formula  symmetry  system  method  remark  highest zone-center phonon frequency [cm-1]
NbO  #221  3 GPa  GGA-PBEsol  without LO-TO splitting  525